Computed values

We ran WC on RhAlCu2 in Pmm2 and found that its enthalpy of formation is -0.27 eV/atom.
We ran r2SCAN+SOC on LaCuSb in No. 194 (remark: doubtful: it includes the strain energy of another functional's geometry) and found that its enthalpy of formation is -0.93 eV/atom.
We ran SevenNet-l3i5 (machine-learned potential) on Zr₆O₃N in No. 148 and found that its enthalpy of formation is -1.90 eV/atom.
When C12H14N2O2Te4 in P21/c is calculated with DFT (LDA) (remark: doubtful: it includes the strain energy of another functional's geometry), the enthalpy of formation is -0.10 eV/atom.
When CrGa in P213 is calculated with DFT (PBEsol) (remark: not the ground state; doubtful), the enthalpy of formation is 0.19 eV/atom.
When ordered SrSn₀.₇₅Si₀.₂₅ in No. 25 is calculated with PET-MAD-S 1.6 (machine-learned potential), the enthalpy of formation is -0.72 eV/atom.
When ScMo5 in C2/m is calculated with MACE-MPA-0 (machine-learned potential), the enthalpy of formation is 0.01 eV/atom.
When CePt in No. 166 is calculated with PET-OMat-S (machine-learned potential), the enthalpy of formation is -0.40 eV/atom. Experiment gives CePt (Cmcm) a formation enthalpy of -207.6 kJ/mol (298 K, high temperature calorimetry).
We ran MS-B86bl on Sr₃Ca₃As₄Sb₂ in No. 189 and found that its enthalpy of formation is -1.06 eV/atom.
We ran DFT (r2SCAN) on MoCu₃Al₆ in No. 156 and found that its enthalpy of formation is -0.15 eV/atom.
When TiCr₆Ge₆ in No. 191 is calculated with SOGGA, the enthalpy of formation is -0.25 eV/atom.
We ran SevenNet-0 (machine-learned potential) on CuPbF₆ in No. 163 and found that its enthalpy of formation is -1.74 eV/atom.